Simulation summary

At the r2SCAN+U level, K2UI5 (space group Pnma) shows a calculated band-gap energy of 2.2 eV.
According to HSE, CrMnSi2 (space group P21) has a calculated band-gap energy of 0.0 eV.
At the HSE level, Fe(CO3)(SO4) (space group P-1) shows a calculated band-gap energy of 2.4 eV.
At the HSE level, LuScS2Cl2 (space group Pmm2) shows a calculated band-gap energy of 3.2 eV.
According to r2SCAN+U, MnMoF5 (space group C2/c) has a calculated band-gap energy of 3.8 eV.
According to HSE, SnI2 (space group P63mc) has a calculated band-gap energy of 2.3 eV. Measurements on SnI2 (C2/m) find a band gap of 2.4 eV.
According to HSE, GeOF2 (space group P21) has a calculated band-gap energy of 6.3 eV.
According to HSE, Bi2MnRhO8 (space group Cmmm) has a calculated band-gap energy of 0.0 eV.
According to HSE, KNaRe2O8 (space group C2/m) has a calculated band-gap energy of 5.8 eV.
According to r2SCAN+rVV10, Ag6BiCl12 (space group R-3) has a calculated band-gap energy of 0.0 eV.
According to r2SCAN+rVV10, C20H28N2O4 (space group P-1) has a calculated band-gap energy of 2.8 eV.
According to r²SCAN, Zr2Ir2BiSb (space group Pm) has a calculated band-gap energy of 1.2 eV.